Simulation summary

Neutral interstitial Li (Li_i) in trigonal ordered Hf0.5Zr0.5S1.25Se0.75 (No. 156) (36-atom supercell) was studied in rVV10, where its calculated energy separation between the highest filled and lowest empty states equals 0.000 eV.
Within TM, the tetragonal ordered Ga0.6Al0.4As (100) surface (No. 119) (6.0-Å-thick slab) is found to have a conduction band minimum below the vacuum level of 4.9 eV.